Computed values

B at an interstitial site (B_i) in cristobalite-like GeSe2 (I-42d, no. 122) was studied in r2SCAN+rVV10 with HSE06 band edges (remark: a lower state may be missing), where its transition level (−/3−) above Ev equals 2.00 eV and its transition level (−/3−) below Ec equals 0.37 eV.

The etch step (*O)SiF3 + ClF3(g) → *OClF2 + SiF4(g) (ClF3 breaking the last Si-O back bond; once the site has reacted with 1 HF) on (0001)-oriented α-quartz (SiO2) with 9.7 × 10¹⁴ geminal surface hydroxyls per cm² (1.44 nm² supercell) was studied in HSE06-D3(BJ)//r2SCAN+rVV10 (remark: r2SCAN+rVV10 missed its lab check on barriers; a lower path may exist), where its energy barrier from the adsorbed reactants to the transition state equals 1.44 eV, its relative TS energy (separated reactants = 0) equals 1.12 eV and its reverse barrier from the adsorbed products equals 1.09 eV.

As at an interstitial site (As_i) in MgZn3Se4 (P-43m, no. 215) (ordered phase of the alloy) was studied in G₀W₀@r2SCAN + r2SCAN relaxation energies (remark: a lower state may be missing; the guest may have taken a host atom's site; an unsure finite-size correction; the host's gap may be too narrow; not converged with the cell's size; not checked against measurements), where its transition level (3+/+) above Ev equals 0.58 eV.

a wurtzite Al0.67Sc0.33N(0001) thin-film capacitor with its top and bottom Mo(110) electrodes shorted together (8 cation planes thick, ordered alloy with zigzag chains of the rarer cation, bcc Mo strained to fit the film, single domain, with 1/3 O added for each outermost cation at its top interface, polarized toward the top interface, at the interface that the polarization points toward) was studied in r2SCAN+rVV10 (remark: not checked against measurements; an interface reacted), where its 2D density of N(film)···Mo(electrode) close contacts equals 4.8 per nm², its d_min(N_film–Mo_electrode) equals 2.02 Å, its mean contact distance d(N_film–Mo_electrode) equals 2.26 Å, its 2D density of O(film)···Mo(electrode) close contacts equals 7.2 per nm², its d_min(O_film–Mo_electrode) equals 2.04 Å and its mean contact distance d(O_film–Mo_electrode) equals 2.13 Å.

Within PW6B95-D3(BJ)//ωB97X-D3(BJ), the vapor-phase conversion of RhF6 to Rh(CH3CH(CH3)O)F5 by protonolysis with CH3CH(CH3)OH (byproduct HF) (remark: the same calculation in ωB97M-V missed its lab check on activation energies; spin-contaminated; part of the path wasn't followed, so the barrier may be higher) is found to have an enthalpy barrier at 298 K with respect to the free reactants on the doublet potential energy surface of 19.0 kJ mol⁻¹.

gaseous CoCp(thf) (name: (cyclopentadienyl)(tetrahydrofuran)cobalt) was studied in PBE0-D3(BJ)//ωB97X-D3(BJ) (remark: not checked against measurements), where its vertical IP equals 5.48 eV and its adiabatic ionization potential equals 5.40 eV.

Within r2SCAN-D4/SMD//B3LYP-D4 with no outer waters, the aqueous conversion of [TaO(H2SiO4)(OH)3(H2O)]²⁻ (distorted octahedral, singlet, ligand bound by 1 O, protonated at O ×2) to [TaO(H3SiO4)(OH)4]²⁻ (octahedral, singlet, ligand bound by 1 O, protonated at O ×3) (balanced by liquid water; ligand, in any protonation state: silicate) (remark: not checked against measurements) is found to have a change in standard Gibbs free energy at 25 °C of -2.3 kJ mol⁻¹.

Within HSE06 on r2SCAN+rVV10 geometries, wurtzite AlN with Ca on 8.33% of the cation sites and Ti on 8.33% of the cation sites ((0001) film at -1% biaxial strain, one quasi-random Al40Ca4Ti4N48 cell, lowest unconstrained path found for polarization reversal in 48 formula units) (remark: not checked against measurements) is found to have an activation barrier for ferroelectric switching of 82.3 meV per formula unit.

Within DFT-HSE06, In substituting for Si in free-standing monolayer WSi2N4 (remark: a carrier spreads over the cell; such sites, shapes and spins missed their lab check) is found to have a net spin polarization N_↑ − N_↓ in the 0 charge state of 1 Bohr magnetons, a distance from In to the nearest N atom, charge state q = 0 of 2.02 Å and a net Bader charge of In in the 0 charge state of 1.68 e.

Within DFT (LDA), a bilayer of MoSiGeN4 (N-Ge-N-Mo-N-Si-N from the bottom) on WSi2N4 in AbBcBbA CaAbAaC stacking (stacking listed bottom to top, anions in uppercase, layers strained to a common in-plane lattice constant) (remark: not checked against measurements) is found to have a valence band edge referenced to the upper vacuum level of -4.791 eV and an EC − E_vac,top of -3.935 eV.

A surface Hf atom (bonded to 5 O, and to F of the adsorbate; 1.4 Å below the adsorbate-free surface's top heavy atom) beside intact adsorbed CHF3 on bare monoclinic HfO2(001) (coverage 0.95 per nm²) was studied in HSE06 ΔSCF on r2SCAN+rVV10 geometries (remark: its lab check passed, but had no case like this; the surface is metastable, as it has a lower form; a bond of the surface opens; less sure for a transition metal in a compound), where its Hf 4f7/2 CLS relative to the substrate component equals 0.30 eV.

Within RPBE ΔSCF on r2SCAN+rVV10 geometries, a Cl atom (bonded to Ta) of intact adsorbed TaCl5 on pristine Cu(111) (adsorption density 1.14 nm⁻²) (remark: not checked against measurements; a charge-transfer final state, so the main line may lie higher) is found to have a ΔEB(Cl 2p3/2) + Φ(adsorbate-free surface), relative to the average over 5 Cl bonded to Ta in gaseous TaCl5 of -3.19 eV.